First-principles data

RPBE on r2SCAN geometries predicts that Ir in solid solution in nickel disilicide [Fm-3m, #225] (Δμi ≤ 0 and vacancy E_f ≥ 0 as the only bounds on the rich limits, no limits from other compounds) (remark: the same calculation in r2SCAN missed its lab check; this route is in doubt) has an equilibrium activation energy for diffusion by the Ni vacancy mechanism, relative to its most stable site (Ni-rich limit) of 6.41 eV and an equilibrium activation energy for diffusion by the Ni vacancy mechanism, relative to its most stable site (Si-rich limit) of 5.26 eV.
PBEsol on r2SCAN geometries gives dissolved Ir in NiSi [Pnma] (rich limits set by the pure elements or spontaneous vacancies, ignoring other compounds) (remark: the same calculation in r2SCAN missed its lab check) an equilibrium activation energy for diffusion by the Ni vacancy mechanism, relative to its most stable site (Ni-rich limit) of 4.80 eV and an equilibrium activation energy for diffusion by the Ni vacancy mechanism, relative to its most stable site (Si-rich limit) of 3.62 eV.
DFT-r2SCAN predicts that Be in solid solution in dinickel silicide [Pnma, #62] (Δμi ≤ 0 and vacancy E_f ≥ 0 as the only bounds on the rich limits, no limits from other compounds) (remark: this method missed its lab check) has an equilibrium activation energy for diffusion by the Ni vacancy mechanism, relative to its most stable site (Ni-rich limit) of 4.19 eV and an equilibrium activation energy for diffusion by the Ni vacancy mechanism, relative to its most stable site (Si-rich limit) of 1.45 eV.
RPBE on r2SCAN geometries gives dissolved Cd in NiAl [Pm-3m] (rich limits set by the pure elements or spontaneous vacancies, ignoring other compounds) (remark: the same calculation in r2SCAN missed its lab check; this route is in doubt) an equilibrium activation energy for diffusion by the Ni vacancy mechanism, relative to its most stable site (Ni-rich limit) of 5.48 eV, an equilibrium activation energy for diffusion by the Al vacancy mechanism, relative to its most stable site (Ni-rich limit) of 2.43 eV, an equilibrium activation energy for diffusion by the Ni vacancy mechanism, relative to its most stable site (Al-rich limit) of 2.35 eV and an equilibrium activation energy for diffusion by the Al vacancy mechanism, relative to its most stable site (Al-rich limit) of 3.47 eV.